DFT results

Sc2WRh9 in P4/mmm by r²SCAN -> wavelength at the reflectance minimum 440 nm, minimum reflectance of the dip 54 %
La8NiIr3Au4 in R-3m by r²SCAN -> wavelength at the reflectance minimum 500 nm, minimum reflectance of the dip 37 %
cubic Sr4CrNb3O12 in Im-3m, No. 229 by r2SCAN+U -> wavelength at the reflectance minimum 710 nm, minimum reflectance of the dip 2 %
tetragonal BaCuZnGa2 in I-4m2, No. 119 by r²SCAN -> wavelength at the reflectance minimum 410 nm, minimum reflectance of the dip 47 %